## tetragonal AuSn5Sb4 (I4/mmm), (100)-oriented surface, film thickness 4.2 Å
HSE06 hybrid DFT results
remark: doubtful: it includes the strain energy of another functional's geometry
surface energy: 0.28 J/m²